First-principles data

Crystal; Case; Theory; Remark; Bader charge on the reacting Si in the TS [e]; Bader charge on the reacting H in the TS [e]
a-SiO2 with a free-OH surface coverage of 1.4 groups/nm²; etch step (*O)3SiF + H2O(g) → (*O)2SiF(OH) + *OH (H2O breaking the Si-O back bond), attack on the 1.66 Å bond of the Si with pre-reaction bonds to F (1.58 Å) and O (1.62, 1.64, 1.66 Å), in a cell of 1.45 nm²; r²SCAN+rVV10; "one patch of a glass that a learned potential made; one site of one small amorphous model; the surface is metastable, as it has a lower form; charges from the smooth valence density"; 3.25; 0.69